gold chromium oxide (AuCrO2) (R-3m, #166), lattice fixed to that of AgCrO2 by PBEsol -> wavenumber of the lowest-lying optical phonon at the Brillouin zone centre (negative if imaginary) 111.6 cm-1
tungsten trioxide (P4/nmm, #129), (110) in-plane biaxial strain of -3% by PBE -> wavenumber of the lowest-lying optical phonon at the Brillouin zone centre (negative if imaginary) -270.2 cm-1